Th diffusion along the coincidence interface of Ir(111) with N-terminated wurtzite AlN(000-1) (4:3 lattice match, 30° rotation, strains of 1% and 1% in AlN) was studied in GGA-PBEsol (remark: the same calculation in r2SCAN missed its lab check; an idealized interface), where its Th_Ir–V_Ir pair migration barrier along [-101] equals 3.17 eV and its Th_Ir–V_Ir pair migration barrier along [1-21] equals 3.17 eV.